DFT results

According to transition-state theory on optB88-vdW//r²SCAN+rVV10, the reaction BuCCH → C6H9* + H* (by C-H scission; BuCCH = 1-hexyne) on bare (110) face of tungsten (A = 1.13 nm², P = 10 Pa) (remark: r2SCAN+rVV10 missed its lab check on sticking probabilities; assumes that the H is carried off) has a log10 of net reaction events per site per second at 150 °C, disregarding competing reactions of 1.3, a log10 of net reaction events per site per second at 250 °C, disregarding competing reactions of 3.6, a log10 of net reaction events per site per second at 350 °C, disregarding competing reactions of 4.3 and a log10 of net reaction events per site per second at 450 °C, disregarding competing reactions of 4.3.

According to r2SCAN, LaNi4Si (Cmmm, #65) (r2SCAN-relaxed structure, c < a < b) has an areal ballistic conductance for transport normal to the (111) plane of 0.590 ×10¹⁵ S/m².

According to scalar-relativistic r²SCAN, an isolated pair of neutral Na and Br atoms (lowest electronic state found, spin-unrestricted) has a net number of unpaired spins at a separation of 0.2 Å of 4, a net number of unpaired spins at a separation of 0.25 Å of 2, a net number of unpaired spins at a separation of 0.3 Å of 2, a net number of unpaired spins at a separation of 0.35 Å of 0.00, a net number of unpaired spins at a separation of 0.4 Å of 0.00 and a net number of unpaired spins at a separation of 0.45 Å of 0.00.

At the r²SCAN with HSE06 band edges level, a W interstitial defect (W_i) in monoclinic hafnium oxide (dopant-favourable growth limit, μ_W − μ_W(elemental) = 0 eV) (remark: a lower state may be missing; an unsure finite-size correction; not checked against measurements) shows a formation energy at the VBM for charge state +6 of -8.44 eV, a formation energy at the VBM for charge state +5 of -7.47 eV, a formation energy at the VBM for charge state +4 of -5.58 eV, a formation energy at the VBM for charge state +3 of -3.45 eV and a formation energy ΔE_f with the Fermi level at the center of the bandgap of 5.08 eV.

At the r²SCAN+rVV10 level, a surface Si atom (bonded to 3 Co and 3 Si, and to F of the adsorbate; level with the adsorbate-free surface's top heavy atom) beside reacted BF3 (split into BF2 (on Co) and F (on Si)) on bare CoSi2(111), ending in a Si-Co-Si trilayer (coverage 0.91 per nm²) (remark: other products may be lower) shows a minimum Si–Co bond length of 2.31 Å, a maximum bond distance r_max(Si–Co) of 2.32 Å, a minimum Si–Si bond length of 2.58 Å, an upper end of the Si–Si bond-length range of 2.59 Å and a r(Si_surf–F_ads) of 1.61 Å.

At the transition-state theory on ωB97M-V//r²SCAN+rVV10 level, MoO2Br2 adsorbed on a full inhibitor layer of (dimethylamino)trimethylsilane (bound by SiMe3(NMe2) + H* → SiC3H9* + C2H7N; 2.7 per nm²), less one molecule per cell, on amorphous Al2O3 with 7.2 OH per nm² (1.11 nm² cell, gas at 10 Pa) (remark: not checked against measurements; one patch of a glass that a learned potential made; the slab has a lower form; with estimated vibrations) shows a common logarithm of the fraction of sites occupied by the intact molecule at equilibrium at 400 °C, disregarding reactions of -2.6.

According to r2SCAN, amorphous oxide of indium, gallium and zinc, metal atomic ratio 4:2:3 (remark: a learned potential made the glass) has an average CN of O of 3.57.

According to RPBE, 4-atom Ag nucleus on a Ta(110) substrate (most favorable adsorption geometry found, cluster unreacted with the surface) (remark: the same calculation in r2SCAN+rVV10 missed its lab check) has a cluster binding energy per atom vs. separated adatoms on the surface (positive = bound) of -0.04 eV, an energy required to detach a single atom from the cluster onto the bare surface as an isolated adatom of -0.04 eV, an E/atom above the bulk metal of -0.54 eV, a cohesive energy per atom of the adsorbed cluster, including its bonding to the surface, vs. free atoms (positive = bound) of 2.55 eV and an E_frag (2 + 2 atoms, fragments adsorbed) of -0.03 eV.

According to HSE06 (relaxed in HSE06), interstitial H in amorphous In-Sn-Zn oxide (In:Sn:Zn = 3:1:2) (145-atom sample no. 4, Fermi level at the conduction band minimum, against ½H2) (remark: a learned potential made the glass; not checked against measurements) has a lowest defect formation energy over all sites, charge state +1 of -1.13 eV, an E_form at the most stable site (q = -1, hydride only for q = -1) of 1.07 eV and a minimum formation energy across sites in the -1 charge state (O–H configuration with two electrons trapped nearby) of -0.10 eV.

At the PBE0-D3(BJ)//ωB97X-D3(BJ) level, an intermediate complex in the gas-phase insertion reaction of MoO2I2 with SiF2 forming MoO2(SiF2I)I (singlet state, after bond formation but before bond cleavage) (remark: not checked against measurements) shows an enthalpy relative to the separated reactants at 298 K of -86.7 kJ/mol.

At the HSE06 (relaxed in HSE06) level, oxygen vacancy in amorphous gallium–zinc oxide (Ga:Zn atomic ratio 5:1) (sample mean) (remark: a learned potential made the glass; not checked against measurements) shows a long-range diffusion barrier relative to the most stable site, q = +2 of 1.66 eV.

At the r²SCAN on r²SCAN+rVV10 geometries level, a surface Mo atom (bonded to 10 Mo, and to O of the adsorbate; 0.1 Å above the adsorbate-free surface's top heavy atom; one of 2 alike) beside intact adsorbed iPrOH on adsorbate-free Mo (110) facet (adsorption density 0.89 nm⁻²) shows an atoms-in-molecules (AIM) charge on Mo in the ground state of 0.10 e and a final-state partial charge on Mo from Bader analysis, including the charge of the core hole of -0.32 e.

According to r²SCAN+rVV10, TiO2 in the rutile structure (C2/m phase, (111) film at 25% of the coherency strain on IrO2, ideal rutile frame with a ≤ b) (remark: not checked against measurements; its symmetry isn't settled) has a unit-cell edge length a of 4.573 Å, a b-axis lattice constant of 4.573 Å, a lattice constant c of 2.959 Å, a V/Z of 30.95 Å3 and a largest departure of a unit-cell angle from 90° of 0.4 deg.

According to r²SCAN molecular dynamics, the recoil ejection of Si from the surface of Si(100)-(2×1):H with one H per dimer Si atom (kick along the outward normal to the Si atom, which has 4 Si-Si bonds to the surface and lies 2.61 Å below the highest atom, 1.18 nm² cell at 0 K, one trajectory after a recoil of 12.36 eV) has a peak retarding force on the recoiling silicon atom of 5.62 eV/Å, a height gained by the silicon atom at the force maximum of 0.72 Å, an outgoing angle θ_out measured from the normal as the Si gets clear of the surface of 58 deg, an in-plane kinetic energy of Si on leaving the surface of 0.18 eV, a slab KE as Si clears the surface of 1.24 eV and a max atomic displacement (slab atoms, at the time of Si escape) of 1.46 Å.

According to r2SCAN, an O atom (bonded to 2 In and 2 Ga; 3.35 Å from the defect) at interstitial H (charge -1; as a hydroxyl; nearest metals Ga at 2.3 Å, In at 2.5 Å, In at 2.7 Å, In at 2.7 Å and In at 2.9 Å) in In-Ga-O in the amorphous phase (In:Ga at. ratio 1:1) (remark: such values missed their lab check; a learned potential made the glass; metals trap two of the electrons, and in HSE06 such forms are almost never as stable as charge +1) has a ¹⁷O quadrupole coupling constant (C_Q) of -2.39 MHz and an electric field gradient asymmetry parameter of 0.20.

According to B2GP-PLYP-D3(BJ)//ωB97X-D3(BJ), the gas-phase dissociation AsH(NHMe)2 → As(NHMe)2 + H (remark: not checked against measurements) has a bond cleavage energy at 0 K of 2.85 eV.

At the HSE06 + Boltzmann transport with a constant mean free path level, SrCo2Al9 (P6/mmm, #191) (after r2SCAN structural relaxation) (remark: the same calculation in r2SCAN missed its lab check) shows an apparent Hall density at T = 295 K based on the magnitude of the average R_H of 0.581 ×10²² cm⁻³ and a 295 K Hall mobility per nm of MFP of 3.17 cm²/Vs.

According to HISS, one excess H2O in molecular or dissociated (2 OH) form in a-InGaZnO (In/Ga/Zn = 2/1/3) (at a site beside a void where it rests at charge 0 as two hydroxyls, with O bonded to Zn at 2.16 Å, In at 2.19 Å, Zn at 2.29 Å, and O bonded to Zn at 2.02 Å, Zn at 2.16 Å, In at 2.16 Å) (remark: a learned potential made the glass; not checked against measurements, and a related check on crystals missed; one site in one model) has a ΔE(molecule → 2 OH) of -1.31 eV.

At the ωB97X-D3(BJ) level, gaseous AlCl2(dmae)⁺ (doublet, cation of: dichloro(2-dimethylaminoethoxo)aluminium) shows a Hirshfeld spin population on the 2-dimethylaminoethoxo ligand of 0.93.

At the r²SCAN+rVV10 level, Cu 3-atom cluster supported on TiN(111) with a complete F layer occupying the next layer of N sites (most stable flat-lying geometry) (remark: an idealized termination) shows a shortest Cu-Cu bond length in the cluster of 2.28 Å, a distance to the nearest surface F atom of 2.11 Å, a cluster charge by Bader (QTAIM) partitioning of 0.72 e, a cluster-projected net spin moment, Hirshfeld scheme of 0.0 Bohr magnetons and a metal–support adhesion energy of the whole cluster, with the free cluster held in its adsorbed shape (positive if bound) of 0.69 eV.

At the optB88-vdW on rev-vdW-DF2 geometries level, an ordered monolayer of the amine C18H39N (R-NH2 → RNH2*, R = octadecyl) on bare anatase TiO2(101) (5.17 molecules per nm², 2 per cell) (remark: not checked against measurements) shows a reaction energy per molecule relative to the uncoated surface and gas-phase molecules (negative = favorable) of -3.24 eV.

At the HISS level, Mn on Ga's site next to a vacancy of Ga in wurtzite GaN (P63mc) (net spin 4 μB at charge +1 and 5 μB at charge 0) (remark: the spin is unsure; this method missed its lab check) shows a (+1/0) level relative to the valence band maximum of 0.85 eV and a (+1/0) level's depth below the conduction band minimum of 3.21 eV.

According to ωB97M(2)//PBE0-D3(BJ), the gas-phase reaction SnCl3(NHiPr) → SnCl3 + NHiPr (remark: not checked against measurements) has a bond dissociation energy at 298 K (as an enthalpy) of 290.2 kJ/mol.

At the HSE06 on r²SCAN+rVV10 geometries level, w-Al0.67Sc0.33N with Mg at 18.8% of the metal sites and charge-balancing vacancies at 6.25% of the N sites (fully relaxed Al23Sc16Mg9N45 supercell, one special quasi-random structure) (remark: this method missed its lab check) shows a calculated E_gap (counting any defect levels) of 2.21 eV.

According to r²SCAN+rVV10//rev-vdW-DF2, CH3CCH2N(CH3)CH3 adsorbed on the Ni/Si-terminated NiSi(111) surface (remark: the same calculation in rev-vdW-DF2 missed its lab check) has a formation energy (gas-phase references: CH4, NH3, H2) of 3.26 eV.

According to r²SCAN-D4//PBE0-D3(BJ), the gas-phase reaction Sn(OtBu)4 → Sn(OH)(OtBu)3 + Me2C=CH2 (remark: not checked against measurements) has a single-step enthalpy barrier at 298 K of 211.1 kJ/mol.

At the rev-vdW-DF2//PBE0-D3(BJ) level, the gas-phase reaction SiF3N(CH3)2 → SiF3N(CH2)(CH3) + H (remark: not checked against measurements) shows a molar enthalpy of reaction at 298 K of 385.2 kJ/mol.

At the PBEsol ΔSCF on HSE06 geometries level, an O atom (bonded to 2 Si at 1.62 to 1.64 Å with an angle of 148°; 0.4 Å into the Si0.5Ge0.5 from the interface) in a stack of SiO2 on unstrained Si0.5Ge0.5(001) (remark: atoms' shifts narrowly missed their lab check; one small model of the interface; the alloy is an ordered stand-in; includes this model's interface dipole) shows an O 1s BE shift (reference: mean peak position inside the amorphous SiO2 film) of -1.41 eV, an O 1s binding energy shift without final-state screening, measured from the average line inside the amorphous SiO2 of -0.04 eV and a screening contribution to the O 1s binding energy shift relative to the average in the amorphous SiO2 interior of -1.37 eV.

According to rev-vdW-DF2, CH3N(CH2)CH3 adsorbed on the Al/Ir-terminated IrAl(110) surface has a net QTAIM charge on the adsorbate of -0.33 e, an adsorption-induced work function change at a coverage of one adsorbate per 1.02 nm² of -1.00 eV and an ω_max of the adsorbate (harmonic) of 3019 cm-1.

According to RPBE//rev-vdW-DF2, the reaction SiH2CH3* → CH3* + SiH2* on Si-terminated TaSi2(10-12) (remark: not checked against measurements) has a surface reaction energy ΔE, each adsorbate in its own cell of 0.11 eV.

According to r2SCAN, a Ga atom (bonded to 4 O; 3.91 Å from the defect) at an O vacancy holding one H (charge +1; as H on metal; the missing O was bonded to 3 In; nearest metals In at 2.2 Å, In at 2.2 Å, In at 3.0 Å, Zn at 3.2 Å and In at 3.7 Å) in InGaZnO4 (amorphous, low density, 4.75 g/cm³) (remark: not checked against measurements; a learned potential made the glass; without the cell's charged background, about 0.2 eV higher per unit of positive charge; with the core hole its sign may differ) has an initial-state contribution to the Ga 1s binding energy shift from the average over Ga atoms in the defect-free film of 0.36 eV and an initial-state ΔBE(Ga 1s) vs. the same atom without the defect of 0.00 eV.

At the ωB97M-V//ωB97X-D3(BJ) level, the gas-phase dissociation MgCl(OtBu)⁻ → Mg(OtBu) + Cl⁻ (remark: not checked against measurements) shows a ΔE_diss(0 K) of 1.95 eV.